Al₅N₂SbP₂ (space group Cm, No. 8)
functional: DFT (LDA)
remark: doubtful: it includes the strain energy of another functional's geometry
ΔH_f: -0.7 eV atom⁻¹

IrNiTa₁₀ (space group P1̄, No. 2)
functional: optB86b-vdW
remark: doubtful: it includes the strain energy of another functional's geometry
ΔH_f: -0.2 eV atom⁻¹

Cs3RbNa4Se2Te2 (space group I4mm)
functional: PET-MAD-S 1.6 (machine-learned potential)
ΔH_f: -1.3 eV atom⁻¹

AlCr₆Ge (space group Pm3̄, No. 200)
functional: MACE-MPA-0 (machine-learned potential)
ΔH_f: -0.1 eV atom⁻¹

Sn₂Ir₃Ti₃Li₃Si (space group Imm2, No. 44)
functional: RPA@r2SCAN
ΔH_f: -0.8 eV atom⁻¹

In₂Ga₃N₄Sb (space group Imm2, No. 44)
functional: DFT (r2SCAN)
ΔH_f: -0.2 eV atom⁻¹

ordered In₀.₅Ga₀.₅P₀.₅Sb₀.₅ (space group Cc, No. 9)
functional: SCAN
remark: doubtful: it includes the strain energy of another functional's geometry
ΔH_f: -0.2 eV atom⁻¹

ZnAg₂SiSe₄ (space group Pmn2₁, No. 31)
functional: DFT (LDA)
remark: doubtful: it includes the strain energy of another functional's geometry
ΔH_f: -0.3 eV atom⁻¹

Pd4AuIn (space group C2/m)
functional: DFT (r2SCAN)
ΔH_f: -0.4 eV atom⁻¹

V₂ZrS₅Se (space group Cm, No. 8)
functional: rVV10
ΔH_f: -1.1 eV atom⁻¹

MgCd2HgTe4 (space group Amm2)
functional: DFT (PBEsol)
ΔH_f: -0.4 eV atom⁻¹

Al3AsSb2 (space group Imm2)
functional: DFT (LDA)
remark: doubtful: it includes the strain energy of another functional's geometry
ΔH_f: -0.3 eV atom⁻¹

BaZrN2 (space group I-42d)
functional: optB86b-vdW
ΔH_f: -1.4 eV atom⁻¹

MgCdZn3Se5 (space group Imm2)
functional: r2SCAN+rVV10
ΔH_f: -0.9 eV atom⁻¹

VCa₂O₃ (space group Immm, No. 71)
functional: r2SCAN+D3(BJ)
ΔH_f: -2.9 eV atom⁻¹

Al₃Cu₂ (space group I4/mmm, No. 139)
functional: DFT (r2SCAN)
ΔH_f: -0.1 eV atom⁻¹

Sn₂Co₃Ge₂ (space group Immm, No. 71)
functional: DFT (PBEsol)
ΔH_f: 0.0 eV atom⁻¹

VWTaRu (space group F-43m)
functional: OFR2
ΔH_f: -0.1 eV atom⁻¹

lanthanum nitride (space group P6₃/mmc, No. 194)
functional: optB88-vdW
ΔH_f: -1.3 eV atom⁻¹
experiment: LaN (Fm-3m): formation enthalpy -303 kJ/mol (298 K)

Cd₃Hg₃SeTe₅ (space group P3m1, No. 156)
functional: PET-MAD-S 1.6 (machine-learned potential)
ΔH_f: -0.4 eV atom⁻¹

ScCaCsF₆ (space group P6̄, No. 174)
functional: revTPSS
ΔH_f: -3.6 eV atom⁻¹

Fr2CsK3Br6 (space group C2/m)
functional: DFT (PBEsol)
ΔH_f: -1.8 eV atom⁻¹

Al₅N₃O₃ (space group Pmm2, No. 25)
functional: DFT (PBEsol)
ΔH_f: -2.1 eV atom⁻¹

Ag₂SrTe₂ (space group P3̄m1, No. 164)
functional: WC
ΔH_f: -0.7 eV atom⁻¹

W₃S₂Se₄ (space group P3m1, No. 156)
functional: r2SCAN+rVV10
ΔH_f: -0.4 eV atom⁻¹

RhV₄ (space group C2/m, No. 12)
functional: DFT (r2SCAN)
ΔH_f: -0.3 eV atom⁻¹

ordered HgS₀.₄Se₀.₄Te₀.₂ (space group I4̄m2, No. 119)
functional: DFT (LDA)
remark: doubtful: it includes the strain energy of another functional's geometry
ΔH_f: -0.2 eV atom⁻¹

Al₅MoTi₂ (space group Pmm2, No. 25)
functional: DFT (r2SCAN)
ΔH_f: -0.4 eV atom⁻¹

ordered LiIn₀.₅Al₀.₅Se₀.₅S₁.₅ (space group P1, No. 1)
functional: DFT (PBEsol)
ΔH_f: -1.1 eV atom⁻¹

CuPdLaCa (space group Amm2, No. 38)
functional: r2SCAN+rVV10
ΔH_f: -0.4 eV atom⁻¹

Ga₂SiS (space group I4̄2d, No. 122)
functional: DFT (PBEsol)
ΔH_f: -0.3 eV atom⁻¹

Cd₄PbSe₅ (space group Imm2, No. 44)
functional: DFT (PBEsol)
ΔH_f: -0.5 eV atom⁻¹